Simulation summary

Ga₃Ni₅Li₂ (#63) by DFT-PBE => formation energy -0.22 eV/atom
GaIn5N6 (P3m1), -1.2% uniaxial strain along [0001] by SevenNet-0 (machine-learned potential) => energy relative to the unstrained cell 1.144 meV/atom, uniaxial stress, positive in tension -1.960 GPa
ordered TiVGe₀.₅Si₀.₅ (#99) by PET-OMat-S (machine-learned potential) => lowest optical phonon at the zone centre (negative if imaginary) 135.5 cm⁻¹
HfZr2TiO8 (Cmmm), -3% biaxial strain in the (001) plane by DFT-PBE => lowest optical phonon at the zone centre (negative if imaginary) 51.67 cm⁻¹, mean electronic relative permittivity 5.655, long-wavelength refractive index (mean over directions) 2.378